First-principles data

DFT-r2SCAN gives Ni7Pd in Fm-3m, No. 225 a G-modulus of 94 GPa and an elastic modulus of 243 GPa. DFT-r2SCAN predicts that SrLa3MgAlO8 in Amm2, No. 38 has a G-modulus of 90 GPa and an elastic modulus of 225 GPa. r2SCAN+rVV10 gives orthorhombic stannous fluoride a G-modulus of 12 GPa and an elastic modulus of 30 GPa. Experimentally, SnF2 (monoclinic, C2/c) has a shear modulus of 12.06 GPa (single crystal, 293 K, Hill average of single-crystal constants, ultrasonic pulse). r2SCAN+rVV10 gives SrSi7N10 in Pc, No. 7 a G-modulus of 104 GPa and an elastic modulus of 258 GPa. r2SCAN+rVV10 predicts that SrBeSbH in P3m1 has a G-modulus of 44 GPa and an elastic modulus of 103 GPa. r2SCAN+rVV10 predicts that MgIn2Se2S2 in R-3m has a G-modulus of 17 GPa and an elastic modulus of 43 GPa. DFT-r2SCAN gives Pd5PbSb in P4/mmm a G-modulus of 32 GPa and an elastic modulus of 88 GPa. DFT-r2SCAN gives Ho2Hg3Pb3 in Pmmm, No. 47 a G-modulus of 17 GPa and an elastic modulus of 48 GPa. DFT-r2SCAN predicts that ScMgAu2Si2 in P-6m2 has a G-modulus of 59 GPa and an elastic modulus of 151 GPa. DFT-r2SCAN gives Y6Cu2Ag in Immm, No. 71 a G-modulus of 20 GPa and an elastic modulus of 53 GPa. DFT-r2SCAN gives YZr5N4 in C2/m, No. 12 a G-modulus of 104 GPa and an elastic modulus of 262 GPa. DFT-r2SCAN predicts that Li3Rh2In3 in R3m, No. 160 has a G-modulus of 34 GPa and an elastic modulus of 90 GPa. DFT-r2SCAN predicts that La4Hf3O12 in R-3, No. 148 has a G-modulus of 81 GPa and an elastic modulus of 206 GPa. DFT-r2SCAN predicts that BaNiAl4 in Pmma, No. 51 has a G-modulus of 43 GPa and an elastic modulus of 104 GPa. DFT-r2SCAN predicts that BaInAlTe4 in I222, No. 23 has a G-modulus of 14 GPa and an elastic modulus of 36 GPa. DFT-r2SCAN predicts that Rb2NiAs2 in Cmcm, No. 63 has a G-modulus of 12 GPa and an elastic modulus of 30 GPa.